DFT results

According to r2SCAN+rVV10, C4O2SCl4 in C2/c has a me* of 5.40 m_e.

At the r2SCAN+rVV10 level, the cesium copper titanium selenide Cs2Cu2TiSe4 in P42/mcm shows a me* of 1.00 m_e.

At the r²SCAN level, the La-Mg-Ir-In compound La3Mg3Ir2In in P-62m shows a La 5d partial density of states at the Fermi level per eV per La atom of 0.93, a La 4f partial density of states at the Fermi level per eV per La atom of 0.095, an Ir 5d partial density of states at the Fermi level per eV per Ir atom of 0.32, an In 5s partial density of states at the Fermi level per eV per In atom of 0.013 and an In 5p partial density of states at the Fermi level per eV per In atom of 0.95.

According to r²SCAN, the Hf-Ir-Zn compound Hf4Ir5Zn in P4/mmm has a bulk resistivity times mean free path along the axis where the product is largest of 151 ×10⁻¹⁶ Ω m².